DFT results

formula & system & functional & remark & result \\
\hline
CH3CH(CH3)CHC(CH3)CH3/Ru(10-11) & - & optB88-vdW//rev-vdW-DF2 & the same calculation in rev-vdW-DF2 missed its lab check on binding energies & adsorption Gibbs free energy ΔG_ads(T, p) at T = 200 °C and p = 10 Pa, harmonic approximation -0.09 eV; adsorption Gibbs free energy ΔG_ads(T, p) at T = 300 °C and p = 10 Pa, harmonic approximation 0.21 eV; adsorption Gibbs free energy ΔG_ads(T, p) at T = 400 °C and p = 10 Pa, harmonic approximation 0.51 eV \\
amorphous InGaZnO4 cooled from the melt at 270 K/ps & Ga atom (bonded to 4 O; 3.68 Å from the defect) at an O vacancy holding one H (charge +1; as H on metal; the missing O was bonded to 2 In and 1 Ga; nearest metals Ga at 1.5 Å, In at 2.2 Å, In at 2.7 Å, Ga at 3.5 Å and Ga at 3.6 Å) & r²SCAN & such values missed their lab check; a learned potential made the glass; the sign means little, as η is near 1 & ⁷¹Ga QCC (C_Q) -14.6 MHz; asymmetry ηQ of the quadrupole coupling tensor 0.98 \\